{"formula": "non-polar Pbcn phase of HfO2 with 3.12% of the cations replaced by Sr and 6.25% by Nb", "case": "stress-free, one quasi-random Hf29Nb2SrO64 cell", "xc": "r²SCAN+rVV10", "mean net Bader charge of Nb [e]": 2.90, "mean net Bader charge of Hf [e]": 2.73, "mean net Bader charge of Sr [e]": 1.60, "mean net Bader charge of O [e]": -1.35}